| formula | functional | remark | hole barrier from the lower sheet into the upper [eV] |
|---|---|---|---|
| bilayer with BiOI on top of ZrSe2 | r2SCAN+rVV10 with HSE06 band edges | this method failed a lab check: barrier for holes | 0.844 |
| Mo0.25W0.75S2 on MoTe2 | r2SCAN+rVV10 with HSE06 band edges | this method failed a lab check: barrier for holes | 0.835 |
| bilayer with WSeS on top of PtSe2 | r2SCAN+rVV10 with HSE06 band edges | this method failed a lab check: barrier for holes | 0.0522 |
| MoTeSe on WSeTe | r2SCAN+rVV10 with HSE06 band edges | this method failed a lab check: barrier for holes | 1.02 |
| bilayer with WSeTe on top of MoSeS | r2SCAN+rVV10 with HSE06 band edges | this method failed a lab check: barrier for holes | -1.53 |
| bilayer with InOBr on top of WSSe | r2SCAN+rVV10 with HSE06 band edges | this method failed a lab check: barrier for holes | 2.71 |
| GeS on HfNBr | r2SCAN+rVV10 with HSE06 band edges | this method failed a lab check: barrier for holes | -1.54 |
| bilayer with CaI2 on top of WSSe | r2SCAN+rVV10 with HSE06 band edges | this method failed a lab check: barrier for holes | 1.87 |
| bilayer with SrFI on top of GaSe | r2SCAN+rVV10 with HSE06 band edges | this method failed a lab check: barrier for holes | 0.878 |
| bilayer with AlOCl on top of SnSb2Te4 | r2SCAN+rVV10 with HSE06 band edges | this method failed a lab check: barrier for holes | 3.93 |
| bilayer with ZrNI on top of GaS | r2SCAN+rVV10 with HSE06 band edges | this method failed a lab check: barrier for holes | -1.44 |
| bilayer with PtTe2 on top of Mo0.75W0.25Se2 | r2SCAN+rVV10 with HSE06 band edges | this method failed a lab check: barrier for holes | -0.975 |